DFT results

1. K2F3 (Imma): r2SCAN shifted to the HSE06 gap threshold energy for direct absorption of 1 per micrometer 3.13 eV, calculated E_onset − Eg 0.18 eV, threshold energy for direct absorption of 10 per micrometer 5.29 eV, direct optical absorption coefficient α at λ = 589 nm 0.00 per μm, ideal solar conversion efficiency of a 0.5 micron thick PV cell without phonon-assisted absorption 2.5 %
2. zirconium(IV) oxide (ZrO2) (Pnma, #62): r2SCAN shifted to the HSE06 gap threshold energy for direct absorption of 1 per micrometer 5.54 eV, calculated E_onset − Eg 0.42 eV, threshold energy for direct absorption of 10 per micrometer 6.10 eV, direct optical absorption coefficient α at λ = 589 nm 0.00 per μm, ideal solar conversion efficiency of a 0.5 micron thick PV cell without phonon-assisted absorption 0.0 %
3. KY2NbO6 (C2/m): r2SCAN shifted to the HSE06 gap threshold energy for direct absorption of 1 per micrometer 5.60 eV, calculated E_onset − Eg 0.25 eV, threshold energy for direct absorption of 10 per micrometer 5.83 eV, direct optical absorption coefficient α at λ = 589 nm 0.00 per μm, ideal solar conversion efficiency of a 0.5 micron thick PV cell without phonon-assisted absorption 0.0 %
4. Sr6ScCr(BO3)6 (R-3, #148): r2SCAN+U shifted to the HSE06 gap threshold energy for direct absorption of 1 per micrometer 6.01 eV, calculated E_onset − Eg 0.59 eV, threshold energy for direct absorption of 10 per micrometer 6.11 eV, direct optical absorption coefficient α at λ = 589 nm 0.00 per μm, ideal solar conversion efficiency of a 0.5 micron thick PV cell without phonon-assisted absorption 0.0 %
5. TlAgTeCl6 (P312): r2SCAN+rVV10 shifted to the HSE06 gap threshold energy for direct absorption of 1 per micrometer 3.26 eV, calculated E_onset − Eg 0.28 eV, threshold energy for direct absorption of 10 per micrometer 3.51 eV, direct optical absorption coefficient α at λ = 589 nm 0.00 per μm, ideal solar conversion efficiency of a 0.5 micron thick PV cell without phonon-assisted absorption 2.3 %
6. C6H8MnN8O4 (Pnnm, #58): r2SCAN+rVV10 shifted to the HSE06 gap threshold energy for direct absorption of 1 per micrometer 3.50 eV, calculated E_onset − Eg 0.00 eV, threshold energy for direct absorption of 10 per micrometer 5.30 eV, direct optical absorption coefficient α at λ = 589 nm 0.00 per μm, ideal solar conversion efficiency of a 0.5 micron thick PV cell without phonon-assisted absorption 0.4 %
7. Ni2Fe3Nb(PO4)6 (R3, #146): r2SCAN+U shifted to the HSE06 gap threshold energy for direct absorption of 1 per micrometer 4.18 eV, calculated E_onset − Eg 0.13 eV, threshold energy for direct absorption of 10 per micrometer 4.35 eV, direct optical absorption coefficient α at λ = 589 nm 0.00 per μm, ideal solar conversion efficiency of a 0.5 micron thick PV cell without phonon-assisted absorption 0.0 %
8. BaLa2ZnO5 (I4/mcm): r2SCAN shifted to the HSE06 gap threshold energy for direct absorption of 1 per micrometer 5.35 eV, calculated E_onset − Eg 0.69 eV, threshold energy for direct absorption of 10 per micrometer 5.83 eV, direct optical absorption coefficient α at λ = 589 nm 0.00 per μm, ideal solar conversion efficiency of a 0.5 micron thick PV cell without phonon-assisted absorption 0.0 %
9. yttrium oxide chloride (YOCl) (R-3m, #166): r2SCAN+rVV10 shifted to the HSE06 gap threshold energy for direct absorption of 1 per micrometer 6.63 eV, calculated E_onset − Eg 0.84 eV, threshold energy for direct absorption of 10 per micrometer 6.91 eV, direct optical absorption coefficient α at λ = 589 nm 0.00 per μm, ideal solar conversion efficiency of a 0.5 micron thick PV cell without phonon-assisted absorption 0.0 %
10. Rb2Fe(SO4)2·6H2O (P21/c): r2SCAN+U shifted to the HSE06 gap threshold energy for direct absorption of 1 per micrometer 6.47 eV, calculated E_onset − Eg 2.18 eV, threshold energy for direct absorption of 10 per micrometer 8.16 eV, direct optical absorption coefficient α at λ = 589 nm 0.00 per μm, ideal solar conversion efficiency of a 0.5 micron thick PV cell without phonon-assisted absorption 0.0 %
11. Sr2GeS4 (Ama2, #40): r2SCAN+rVV10 shifted to the HSE06 gap threshold energy for direct absorption of 1 per micrometer 4.33 eV, calculated E_onset − Eg 0.58 eV, threshold energy for direct absorption of 10 per micrometer 4.44 eV, direct optical absorption coefficient α at λ = 589 nm 0.00 per μm, ideal solar conversion efficiency of a 0.5 micron thick PV cell without phonon-assisted absorption 0.0 %
12. Al2Ge2O7 (C2/c): r2SCAN shifted to the HSE06 gap threshold energy for direct absorption of 1 per micrometer 5.84 eV, calculated E_onset − Eg 0.22 eV, threshold energy for direct absorption of 10 per micrometer 6.88 eV, direct optical absorption coefficient α at λ = 589 nm 0.00 per μm, ideal solar conversion efficiency of a 0.5 micron thick PV cell without phonon-assisted absorption 0.0 %